DFT results

SiIOC(CH3)(CHC(CH3)(O)) adsorbed on Ni/Si-terminated NiSi(010) (axes b < a < c) by rev-vdW-DF2 => minimum adsorbate–surface C–Ni distance 2.14 Å, minimum adsorbate–surface C–Si distance 1.98 Å, minimum adsorbate–surface O–Si distance 1.71 Å, minimum adsorbate–surface Si–Ni distance 2.25 Å, shortest Si-Si bond length at the adsorbate/surface interface 2.39 Å, longest intra-adsorbate C-C bond length 1.52 Å
Ni(111) with adsorbed CH2CHCO by rev-vdW-DF2 => minimum adsorbate–surface C–Ni distance 1.92 Å, minimum adsorbate–surface O–Ni distance 1.97 Å, max. C-H bond length (adsorbate) 1.14 Å, C–C bond distance in the adsorbate 1.45 Å, C-O bond length of the adsorbed species 1.29 Å